Calculated properties

We ran HSE06 on r2SCAN geometries on an O atom (bonded to 2 In and 1 Ga; to 2 In, 1 Ga and 1 Zn without the defect; 2.97 Å from the defect) at interstitial H (charge -1; as H on metal; nearest metals Zn at 1.8 Å, In at 1.9 Å, Zn at 2.7 Å, Ga at 2.7 Å and In at 2.8 Å) in InGaZnO$_{4}$ in a low-density amorphous state at 5.24 g/cm³ (remark: such values missed their lab check; a learned potential made the glass; usually not the lowest form at this charge; includes a lasting rearrangement of the glass) and found that its quadrupole coupling C_Q of ¹⁷O is 2.69 MHz.
We ran LAK on r2SCAN geometries on an O atom (bonded to 1 In and 3 Zn; 2.82 Å from the defect) at interstitial H (charge -1; as a hydroxyl; nearest metals Ga at 2.4 Å, Zn at 2.6 Å, In at 2.9 Å, Zn at 3.0 Å and Zn at 3.0 Å) in amorphous InGaZnO_x (In/Ga/Zn molar ratio 1/3/2) (remark: such values missed their lab check; a learned potential made the glass; metals trap two of the electrons, and in HSE06 such forms are almost never as stable as charge +1; includes a lasting rearrangement of the glass) and found that its quadrupole coupling C_Q of ¹⁷O is 1.54 MHz.
When an O atom (bonded to 2 In and 2 Zn; 3.62 Å from the defect) at an O vacancy (charge 0; the missing O was bonded to 2 In, 1 Ga and 1 Zn; nearest metals In at 1.5 Å, In at 1.7 Å, Ga at 2.3 Å, Zn at 2.9 Å and Ga at 3.4 Å) in amorphous InGaZnO_x (In/Ga/Zn molar ratio 3/1/2) is calculated with HSE06 on r2SCAN geometries (remark: such values missed their lab check; a learned potential made the glass; includes a lasting rearrangement of the glass), the quadrupole coupling C_Q of ¹⁷O is 2.80 MHz.
We ran LAK on r2SCAN geometries on an O atom (bonded to 1 In, 1 Ga and 1 Zn; to 1 In, 1 Ga and 3 Zn without the defect; 2.89 Å from the defect) at an O vacancy (charge +2; the missing O was bonded to 2 In and 2 Zn; nearest metals Zn at 1.7 Å, In at 2.6 Å, Ga at 3.0 Å, Zn at 3.1 Å and Zn at 3.2 Å) in amorphous InGaZnO_x (In/Ga/Zn molar ratio 1/1/2) (remark: such values missed their lab check; a learned potential made the glass; includes a lasting rearrangement of the glass) and found that its quadrupole coupling C_Q of ¹⁷O is 3.42 MHz.